First-principles data

[PET-OMat-S (machine-learned potential)] CoPd2Ni6 intermetallic (C2/m): minimum optical phonon frequency ω_min at the Γ point (imaginary modes negative) = 130.0 1/cm
[PET-OMat-S (machine-learned potential)] WFe2Ni5 intermetallic (I4/mmm): minimum optical phonon frequency ω_min at the Γ point (imaginary modes negative) = 88.53 1/cm
[DFT-PBEsol] Cu3PO4 (P-43m): minimum optical phonon frequency ω_min at the Γ point (imaginary modes negative) = -122.5 1/cm, optical reflectance for 589 nm light = 15.28 %, 589 nm refractive index = 2.145, 589 nm extinction coefficient = 0.487, 193 nm refractive index = 1.781, 193 nm extinction coefficient = 0.736
[r2SCAN+D3(BJ)] CO2 phase III, under an applied pressure of 2 GPa: minimum optical phonon frequency ω_min at the Γ point (imaginary modes negative) = 80.86 1/cm